DFT results

At the GFN1-xTB (tight binding) level, In6P4SbAs (Cm) shows a softest optical mode frequency at q = 0 (negative if unstable) of 24.37 cm^-1.